Computed values

Formula & Space group & Functional & 1D u_rms (Ge, 298 K, HSE06) [Å] & HSE06 Ge-projected mean phonon frequency [cm-1] \\
\hline
orthorhombic Sr2Ge & Pnma & harmonic phonons in HSE06 (as a correction to r²SCAN's) & 0.1191 & 111 \\
CdLi2GeO4 & #31 & harmonic phonons in HSE06 (as a correction to r²SCAN's) & 0.0739 & 298 \\